DFT results

FeCuSrB$_2$ (I-4m2, No. 119) | DFT-PBEsol | N(E) within ~0.2 eV of E$_F$ 0.593 states/eV per atom | spin polarization near the Fermi level 5.14 % | highest spin magnetic moment among all atomic sites 0.224 Bohr magnetons
MoP (P-6m2, No. 187), (11-20) biaxial strain, ε = +3% | HSE03 | N(E) within ~0.2 eV of E$_F$ 0.325 states/eV per atom | average electron speed at the Fermi level 7.214 10⁵ m/s | total energy per atom referenced to zero strain 40.43 meV per atom | average in-plane normal stress (+ tensile, − compressive) 14.75 GPa
CrV$_7$ (I4/mmm, No. 139), (001) biaxial strain, ε = -1.5% | DFT-PBEsol | N(E) within ~0.2 eV of E$_F$ 1.542 states/eV per atom | total energy per atom referenced to zero strain 5.956 meV per atom | average in-plane normal stress (+ tensile, − compressive) -5.100 GPa
AuZr (P4/nmm, No. 129) | N12 | N(E) within ~0.2 eV of E$_F$ 0.551 states/eV per atom | average electron speed at the Fermi level 4.832 10⁵ m/s
GaCuIrMg (F-43m, No. 216) | LDA (VWN) | N(E) within ~0.2 eV of E$_F$ 0.376 states/eV per atom | average electron speed at the Fermi level 7.796 10⁵ m/s
GaB$_3$As$_2$BiSb (Cm, No. 8) | DFT-PBEsol | N(E) within ~0.2 eV of E$_F$ 0.114 states/eV per atom
Al (P-62m) | DFT (LDA) (remark: doubtful: the k-mesh, or the interpolation on it, may be too coarse) | N(E) within ~0.2 eV of E$_F$ 0.400 states/eV per atom
ZrTi$_2$C$_3$ (Immm, No. 71), constrained to the Ti$_2$VC$_3$ lattice | rMS-RPBEl | N(E) within ~0.2 eV of E$_F$ 0.130 states/eV per atom